Computed values

CoNiSi4 (space group R-3m, no. 166), Ga-on-Si substitution (GaSi) (4-fold site), substitution level 1/16 by DFT-PBEsol → lattice parameter a 3.783 angstrom, unit-cell edge length c 18.55 angstrom, mean distance between the dopant and its 4 nearest neighbours 2.368 angstrom, lattice volume change on a per-atom basis 0.896 %
ScInO3 (space group R3c) by DFT-PBEsol → lattice parameter a 5.410 angstrom, unit-cell edge length c 14.44 angstrom, mass per unit volume 5.657 g cm⁻³, mean NN distance 2.074 angstrom, average distance d_avg from In to the 6 nearest atoms 2.199 angstrom
Ba2Ag2CS (space group P-6m2) by DFT-PBEsol → lattice parameter a 4.262 angstrom, unit-cell edge length c 8.785 angstrom, mass per unit volume 6.422 g cm⁻³, mean NN distance 2.676 angstrom, shortest interatomic distance 2.461 angstrom
Si6C5Ge (space group Pmm2, no. 25), Ga-on-Si substitution (GaSi) (site 2 of 4), Ga doping level: 4.17% by DFT-r2SCAN → lattice parameter a 3.115 angstrom, unit cell dimension b 9.823 angstrom, unit-cell edge length c 4.580 angstrom, mean distance between the dopant and its 3 nearest neighbours 1.994 angstrom, lattice volume change on a per-atom basis 0.409 %
ZrPtS2Te2 (space group Pm, no. 6), Se-on-Te substitution (SeTe) (next to 2 Pt and 1 Zr), substitution level 1/8 by rev-vdW-DF2 → lattice parameter a 6.148 angstrom, unit cell dimension b 3.752 angstrom, unit-cell edge length c 6.134 angstrom, mean distance between the dopant and its 3 nearest neighbours 2.568 angstrom, lattice volume change on a per-atom basis -1.415 %
TaNbO5 (space group Pm, no. 6) by DFT-r2SCAN → lattice parameter a 3.839 angstrom, unit cell dimension b 3.853 angstrom, unit-cell edge length c 6.791 angstrom
HfTiVN3 (space group P3m1, no. 156) by DFT-r2SCAN → lattice parameter a 3.067 angstrom, unit-cell edge length c 7.335 angstrom
Ti2WGe6 (space group C222, no. 21) by DFT-r2SCAN → lattice parameter a 4.891 angstrom, unit cell dimension b 8.477 angstrom, unit-cell edge length c 6.706 angstrom, mass per unit volume 8.545 g cm⁻³, mean NN distance 2.633 angstrom, average distance d_avg from Ge to the 10 nearest atoms 2.752 angstrom
Ti3MoAl8 (space group Amm2, no. 38) by DFT-r2SCAN → lattice parameter a 7.888 angstrom, unit cell dimension b 3.890 angstrom, unit-cell edge length c 12.11 angstrom
CuI-V by r2SCAN+D3(BJ) → lattice parameter a 4.055 angstrom, unit-cell edge length c 6.327 angstrom, mass per unit volume 6.080 g cm⁻³, mean NN distance 2.640 angstrom, average interlayer distance d 6.327 angstrom; vs experiment: CuI (marshite, zincblende, F-43m): density = 5.69 g/cm³
ordered Sc0.75Ga0.25N (space group C2/m, no. 12) by DFT-r2SCAN → lattice parameter a 10.37 angstrom, unit cell dimension b 3.143 angstrom, unit-cell edge length c 5.470 angstrom, mass per unit volume 4.914 g cm⁻³, mean NN distance 2.198 angstrom, average distance d_avg from Ga to the 6 nearest atoms 2.201 angstrom
Hf2TiSe4Te2 (space group P3m1, no. 156), Br-on-Te substitution (BrTe) (next to 3 Hf), Br doping level: 25% by r2SCAN+D3(BJ) → lattice parameter a 3.719 angstrom, unit-cell edge length c 19.04 angstrom, mean distance between the dopant and its 3 nearest neighbours 2.764 angstrom, lattice volume change on a per-atom basis -2.163 %
Mg17La2 (space group P63/mmc, no. 194) by DFT-PBE → lattice parameter a 10.36 angstrom, unit-cell edge length c 10.15 angstrom; vs experiment: a = 10.359, c = 10.24 Å (Th2Ni17 type)
Hf5ZrN6 (space group C2/m, no. 12) by DFT-PBE → lattice parameter a 10.68 angstrom, unit cell dimension b 3.206 angstrom, unit-cell edge length c 9.095 angstrom, mass per unit volume 12.58 g cm⁻³, mean NN distance 2.256 angstrom, conventional unit cell angle β 115.2 deg
B2 ScAl, In-on-Al substitution (InAl), substitution level 1/16 by DFT-r2SCAN → lattice parameter a 3.382 angstrom, mean distance between the dopant and its 8 nearest neighbours 2.968 angstrom, lattice volume change on a per-atom basis 1.107 %
FeAl (space group Pm-3m), Si substituting for Al, 1 in 16 by DFT-PBE → lattice parameter a 2.876 angstrom, mean distance between the dopant and its 8 nearest neighbours 2.397 angstrom, lattice volume change on a per-atom basis -0.655 %
Al5GaN6 (space group P31m, no. 157), C-on-N substitution (CN) (site 3 of 3), C doping level: 5.56% by DFT-PBEsol → lattice parameter a 5.420 angstrom, unit-cell edge length c 5.054 angstrom, mean distance between the dopant and its 4 nearest neighbours 1.959 angstrom, lattice volume change on a per-atom basis 0.988 %
PdNi (space group R-3m, no. 166), Cd-on-Pd substitution (CdPd), Cd doping level: 25% by DFT-PBE → lattice parameter a 2.738 angstrom, unit-cell edge length c 25.64 angstrom, mean distance between the dopant and its 12 nearest neighbours 2.789 angstrom, lattice volume change on a per-atom basis 3.889 %
ordered Zr0.5Hf0.5S1.5Se0.5 (space group P3m1, no. 156), As-on-Se substitution (AsSe), substitution level 1/4 by PBE+D3(BJ) → lattice parameter a 3.621 angstrom, unit-cell edge length c 11.87 angstrom, mean distance between the dopant and its 3 nearest neighbours 2.739 angstrom, lattice volume change on a per-atom basis -0.703 %
rock-salt ZrN (space group Fm-3m), P substituting for N, 1 in 16 by DFT-PBEsol → lattice parameter a 4.604 angstrom, mean distance between the dopant and its 6 nearest neighbours 2.433 angstrom, lattice volume change on a per-atom basis 3.267 %
TaVO5 (space group P21/m, no. 11), N-on-O substitution (N(O)) (site 2 of 5), N doping level: 10% by DFT-r2SCAN → lattice parameter a 3.897 angstrom, unit cell dimension b 3.764 angstrom, unit-cell edge length c 12.50 angstrom, mean distance between the dopant and its 2 nearest neighbours 2.008 angstrom, lattice volume change on a per-atom basis 1.436 %
ordered Al0.5Ga0.5P (space group P4/mmm, no. 123) by DFT-PBEsol → lattice parameter a 3.584 angstrom, unit-cell edge length c 5.061 angstrom
GeSb2S2Te2 (space group R3m, no. 160), Cl-on-Te substitution (ClTe) (6-fold site), Cl doping level: 12.5% by rVV10 → lattice parameter a 4.117 angstrom, unit-cell edge length c 40.17 angstrom, mean distance between the dopant and its 6 nearest neighbours 3.177 angstrom, lattice volume change on a per-atom basis -0.749 %
SiCO4 (space group C2221, no. 20) by DFT-PBE → lattice parameter a 6.342 angstrom, unit cell dimension b 6.345 angstrom, unit-cell edge length c 6.313 angstrom